- single Ti adatom on monolayer h-BN under 1.5% of biaxial tension: rev-vdW-DF2 (remark: the same calculation in r2SCAN+rVV10 missed its lab check on barriers; a closer site of lower spin may have been missed) activation energy for adatom hopping along the easiest direction 0.209 eV
- single Al adatom on the Al_0.75Pd_0.25 surface alloy on Al(111) (alloyed in the top layer only): r²SCAN+rVV10 (remark: not checked against measurements; the added element's arrangement is assumed) activation energy for adatom hopping along the easiest direction 0.531 eV
- a single W adatom on Cu(100) with a quarter monolayer of S: RPBE (remark: not checked against measurements; the adatom is metastable, as it's lower once it enters or rearranges the surface; it may sink or react before it hops; the added element's arrangement is assumed) activation energy for adatom hopping along the easiest direction 1.299 eV